Calculated properties

An O vacancy (charge 0; 3.0 Å into the orthorhombic Hf0.5Zr0.5O2 from the interface; nearest its centre are Hf at 2.1 Å, Zr at 2.1 Å and Zr at 2.3 Å) in a stack of orthorhombic Hf<sub>0.5</sub>Zr<sub>0.5</sub>O<sub>2</sub>(100) slab supported on non-crystalline SiO<sub>2</sub> was studied in PBEsol on HSE06 geometries (remark: atoms' shifts narrowly missed their lab check; one small model of the interface; the alloy is an ordered stand-in), where its defect-induced initial-state Hf 4f CLS of a single atom at 2.1 Å from the centre of the defect equals -0.11 eV, its defect-induced initial-state Zr 3d CLS of a single atom at 2.1 Å from the centre of the defect equals -0.05 eV, its defect-induced initial-state Zr 3d CLS of a single atom at 2.3 Å from the centre of the defect equals -0.26 eV, its defect-induced initial-state Hf 4f CLS of a single atom at 2.5 Å from the centre of the defect equals -0.24 eV, its defect-induced O 1s core-level binding energy shift (initial-state approximation, single atom at 2.5 Å from the defect centre, lower-valued of 2 groups there) equals 0.07 eV and its initial-state ΔBE(O 1s) due to the defect (single atom, higher ΔBE of 2 site types 2.5 Å from defect center) equals 0.16 eV.
Within PBEsol on r2SCAN geometries, F on O's site (2.0 Å into the amorphous HfO2 from the electrode's outer plane; nearest its centre are F at 0.0 Å, Hf at 2.1 Å and Hf at 2.1 Å) in a stack of amorphous HfO<sub>2</sub> sandwiched between TiN(001) electrodes (remark: atoms' shifts narrowly missed their lab check; one small model of the interface; the stack has a lower, rebuilt form) is found to have a defect-induced initial-state Hf 4f CLS of a single atom at 3.4 Å from the centre of the defect of 0.12 eV and a defect-induced initial-state Ti 2p CLS of a single atom at 3.5 Å from the centre of the defect of -0.04 eV.